First-principles data

| Crystal | Symmetry | Theory | Result | lab value |
|---|---|---|---|---|
| ordered Ba<sub>0.5</sub>Ca<sub>0.5</sub>HfO<sub>3</sub> | P4/mmm, tetragonal | LDA | mean electron effective mass 0.46 electron masses | - |
| InGa<sub>2</sub>N<sub>3</sub> | Cm, monoclinic | PET-MAD-S 1.6+D3(BJ) (machine-learned potential) | formation energy -0.48 eV per atom | - |
| anatase titania | - | HSE06 | computed band gap 3.61 eV | band gap 3.2 eV (anatase) |
| rhombohedral antimony(III) selenide | - | PBE+D3(BJ) | shear modulus (Hill average) 26.59 GPa; Young's modulus (Hill average) 65.73 GPa; elastic constant C11 94.13 GPa; elastic constant C12 25.17 GPa; elastic constant C13 25.74 GPa; elastic constant C33 49.07 GPa | - |